Simulation summary

wurtzite AlN [P63mc], Sr_{Al} defect, charge 0, spin 1/2, about Cs symmetry, nucleus: Al with 4 N at 1.85 to 1.90 Å, 1.9 Å from the atom with the most spin, mean of 2 alike
functional: DD-PBE0 on HSE06 geometries
remark: the sign means little, as η is near 1
quadrupole coupling constant C_Q(²⁷Al): 6.17 MHz